Task: estimate the transition-state theory on RPBE with r2SCAN+rVV10's prefactor result for a single Ru adatom on Ru(0001) with 25% of the surface-layer atoms replaced by Ir (remark: not checked against measurements; functionals disagree on its spin; the added element's arrangement is assumed).
Answer: rate constant k$_{hop}$(25 °C) per path, easiest direction 9300 s⁻¹, rate constant k$_{hop}$(100 °C) per path, easiest direction 460000 s⁻¹, rate constant k$_{hop}$(250 °C) per path, easiest direction 3.9e+07 s⁻¹ and rate constant k$_{hop}$(400 °C) per path, easiest direction 4.6e+08 s⁻¹

Task: estimate the transition-state theory on PBEsol result for a single Cu adatom on Mo(110) with Co in a quarter of its top layer (remark: not checked against measurements; the added element's arrangement is assumed).
Answer: rate constant k$_{hop}$(25 °C) per path, easiest direction 740 s⁻¹, rate constant k$_{hop}$(100 °C) per path, easiest direction 62000 s⁻¹, rate constant k$_{hop}$(250 °C) per path, easiest direction 9.7e+06 s⁻¹ and rate constant k$_{hop}$(400 °C) per path, easiest direction 1.6e+08 s⁻¹

Q: What does transition-state theory on PBEsol with r2SCAN+rVV10's prefactor give for a single Mo adatom on Cu(111) with In in a quarter of its top layer (remark: not checked against measurements; functionals disagree on its spin; the added element's arrangement is assumed)?
A: The rate constant k$_{hop}$(25 °C) per path, easiest direction is 420 s⁻¹, the rate constant k$_{hop}$(100 °C) per path, easiest direction is 37000 s⁻¹, the rate constant k$_{hop}$(250 °C) per path, easiest direction is 6e+06 s⁻¹ and the rate constant k$_{hop}$(400 °C) per path, easiest direction is 1e+08 s⁻¹.

Q: What does transition-state theory on r2SCAN+rVV10 give for a single W adatom on W(110) with the in-plane lattice compressed by 3% in both directions (remark: not checked against measurements)?
A: The rate constant k$_{hop}$(25 °C) per path, easiest direction is 0.00018 s⁻¹, the rate constant k$_{hop}$(100 °C) per path, easiest direction is 0.29 s⁻¹, the rate constant k$_{hop}$(250 °C) per path, easiest direction is 1300 s⁻¹ and the rate constant k$_{hop}$(400 °C) per path, easiest direction is 140000 s⁻¹.